Calculated properties

[rVV10] rhombohedral ZrTeHI (R3m): volume = 23.5 Å³/atom